{"compound": "LaCuC2", "space_group": "Amm2", "method": "PET-OMat-S (machine-learned potential)", "shear modulus (Hill average) [GPa]": 58.20, "Young's modulus (Hill average) [GPa]": 150.8, "Poisson's ratio (Hill average)": 0.296, "longitudinal speed of sound in a polycrystal [km/s]": 5.554, "transverse speed of sound in a polycrystal [km/s]": 2.992, "elastic Debye temperature [K]": 408.2}